crystal; space group; case; theory; remark; result; expt.
rhombohedral NaLi₂BiBr₆; No. 148; -; r2SCAN; -; formation enthalpy -1.50 eV per atom; -
triclinic SnGe₃O₄; No. 1; -; r2SCAN+rVV10; -; longest Ge–neighbour distance in the first coordination sphere 1.952 Å; -
rhombohedral Mg₂Pb₂SnS₅; No. 160; [0001] axis strained uniaxially by +1.2%; r2SCAN+rVV10+SOC; -; "strain energy per atom 0.804 meV per atom; uniaxial normal stress (compression negative) 0.978 GPa"; -
trigonal W₂VSi₂C₅; No. 156; -; SCAN+rVV10; -; N(E) within ~0.2 eV of E_F 0.304 states/eV per atom; -
orthorhombic HfS₂; No. 29; -; HSE06; -; formation enthalpy -1.61 eV per atom; -
orthorhombic Ti₄Co₃Cu; No. 47; -; r2SCAN; doubtful; "lattice parameter a 3.010 Å; b lattice parameter 4.265 Å; c lattice constant 8.491 Å; D_calc 6.578 g/cc; average nearest-neighbor distance ⟨d_NN⟩ 2.592 Å; distance from copper to the closest atom in its first coordination shell 2.610 Å"; -
orthorhombic Cd₂STe; No. 31; -; Stillinger-Weber (force field); -; V/N 29.1 Å³ per atom; -
tetragonal Cs₄BaSr₃Bi₄; No. 121; -1.6% biaxial strain parallel to (001); PET-OMat-S (machine-learned potential); without LO-TO splitting; highest-frequency Γ mode without LO–TO splitting 128 1/cm; -
trigonal Li₂BaS₂; No. 164; -; PET-OMat-S+D3(BJ) (machine-learned potential); -; formation enthalpy -1.72 eV per atom; -
TiPtS2Se2; P3m1; -3% uniaxial strain along [1-100]; LDA; -; N(E) within ~0.2 eV of E_F 0.203 states/eV per atom; -
cubic Zr₂C; No. 227; -; r2SCAN; -; V/N 17.5 Å³ per atom; -
rhombohedral Ba₂SbBr; No. 166; -; r2SCAN; without LO-TO splitting; highest-frequency Γ mode without LO–TO splitting 114 1/cm; -
trigonal Cd₄Bi; No. 164; -; PET-OMat-S (machine-learned potential); without LO-TO splitting; highest-frequency Γ mode without LO–TO splitting 127 1/cm; -
orthorhombic HfO₂; No. 29; +2% biaxial strain parallel to (100); r2SCAN; -; "lowest q = 0 optical phonon frequency ν_opt (minus sign if imaginary) 114.3 1/cm; orientation-averaged phonon thermal conductivity at 300 K 8.551 W/(m·K); Tr(κ_L)/3 at 300 K with zero isotopic mass variance 8.569 W/(m·K)"; unstrained HfO2 (phase not stated): thermal conductivity = 1.14 W/(m K) (298 to 698 K)
tetragonal Sr₃Sc₂O₅Te; No. 123; -; SevenNet-l3i5 (machine-learned potential); -; incompressibility 80 GPa; -
cubic Li₆PO₅F; No. 216; -; PBEsol; -; "lowest q = 0 optical phonon frequency ν_opt (minus sign if imaginary) -191.2 1/cm; mean electronic dielectric constant ε_∞ 2.463; static refractive index n(0) averaged over directions 1.569; extraordinary minus ordinary refractive index 0.000"; -
orthorhombic Sr₂ZnPAs; No. 36; -; PBEsol; without LO-TO splitting; highest-frequency Γ mode without LO–TO splitting 260 1/cm; -
rhombohedral In₄PAsSb₂; No. 160; 0.5 GPa; PBEsol; -; V/N 30.3 Å³ per atom; -
tetragonal Co₄Ni₂AlIn₅; No. 139; -; PBEsol+SOC; -; theoretical band gap E_g 0.00 eV; -
Ti4Ni4In2BiSb; I-4; -; PBEsol+U; doubtful: the gap is so narrow that the bands may be crossed or inverted; theoretical band gap E_g 0.11 eV; -
tetragonal Cu₂Al₃; No. 139; -; r2SCAN; without LO-TO splitting; highest-frequency Γ mode without LO–TO splitting 277 1/cm; -
tetragonal Fr₂CaCl₄; No. 139; -; MS0; -; V/N 37.2 Å³ per atom; -
trigonal CaYAu₂Ge₂; No. 164; -; PET-OMat-S (machine-learned potential); -; formation enthalpy -0.75 eV per atom; -
trigonal In₂Ga₅AlN₈; No. 156; -; optB88-vdW; doubtful: it includes the strain energy of another functional's geometry; formation enthalpy -0.53 eV per atom; -